We ran WC on monoclinic BaPb<sub>7</sub>Si<sub>4</sub>O<sub>16</sub> in No. 6 (remark: doubtful: it includes the strain energy of another functional's geometry) and found that its E<sub>mix</sub> (ref. Ba<sub>2</sub>SiO<sub>4</sub> and Pb<sub>2</sub>SiO<sub>4</sub>, both Pnma) is -5.341 meV/atom. We ran SCAN+rVV10 on monoclinic Ba<sub>3</sub>Pb<sub>5</sub>Si<sub>4</sub>O<sub>16</sub> in No. 6 (remark: doubtful: it includes the strain energy of another functional's geometry) and found that its E<sub>mix</sub> (ref. Ba<sub>2</sub>SiO<sub>4</sub> and Pb<sub>2</sub>SiO<sub>4</sub>, both Pnma) is -13.49 meV/atom.